Calculated properties

When AlF6Li3 [R3] is calculated with a switching path (energies and Berry phases in r²SCAN), the theoretical polarization switching field is 41.0 MV/cm.

When wurtzite CuI [P63mc] is calculated with a switching path (energies and Berry phases in r²SCAN+rVV10), the theoretical polarization switching field is 33.9 MV/cm.